AgInTe<sub>2</sub> (space group I-42d, #122), temperature: 300 / Boltzmann equation in r2SCAN / mean lattice thermal conductivity at 300 K by the Boltzmann equation in r2SCAN 1.90 W/(m K) / lattice thermal conductivity in its worst direction at 300 K by the Boltzmann equation in r2SCAN 1.83 W/(m K) / ratio of the best direction's lattice thermal conductivity to the worst's at 300 K by the Boltzmann equation in r2SCAN 1.12 / mean width of the phonons, as a share of their frequency, in r2SCAN at 300 K 5.2 % / share of the lattice thermal conductivity that is tunnelling between modes at 300 K by the Boltzmann equation in r2SCAN 4.50 % [experiment: thermal conductivity = 0.8 W/(m K) (chalcopyrite, polycrystal, total thermal conductivity)]
Zr<sub>4</sub>Ti<sub>4</sub>Re (space group R3, #146), (12-32) slab / r²SCAN / surface energy 1.88 J/m2
Si<sub>2</sub>O<sub>3</sub> (space group R-3c, #167), (10-10) slab / r²SCAN / surface energy 1.41 J/m2
AlIrWO<sub>6</sub> (space group P312, #149), temperature: 300 / Boltzmann equation in PET-MAD, on a structure that the potential relaxed and DFT didn't / share of the lattice thermal conductivity that is tunnelling between modes at 300 K by the Boltzmann equation in a learned potential 1.00 % / share of the heat-carrying phonons' scattering that is by four-phonon collisions at 300 K by the Boltzmann equation in a learned potential 2.0 % / free path beyond which half of the heat is carried at 300 K by the Boltzmann equation in a learned potential 84.0 nm / lattice thermal conductivity along a at 300 K by the Boltzmann equation in a learned potential 21.58 W/(m K) / lattice thermal conductivity along b at 300 K by the Boltzmann equation in a learned potential 21.58 W/(m K) / lattice thermal conductivity along c at 300 K by the Boltzmann equation in a learned potential 21.67 W/(m K)
Sr<sub>3</sub>LaAgMn<sub>2</sub>O<sub>9</sub> (space group P321, #150), temperature: 300 / Boltzmann equation in r2SCAN+U (remark: without scattering by spins) / mean lattice thermal conductivity in r2SCAN+U at 300 K 2.07 W/(m K) / lattice thermal conductivity in its worst direction at 300 K by the Boltzmann equation in r2SCAN+U 1.78 W/(m K) / ratio of the best direction's lattice thermal conductivity to the worst's at 300 K by the Boltzmann equation in r2SCAN+U 1.49
HfSnO<sub>3</sub> (space group R-3c, #167), no spin / r²SCAN / formation energy -2.59 eV/atom
Ba<sub>2</sub>AuP (space group P2<sub>1</sub>/m, #11) / HSE06 / theoretical band gap 1.05 eV
Cs2Au3 (space group Immm) / r²SCAN / formation energy -0.35 eV/atom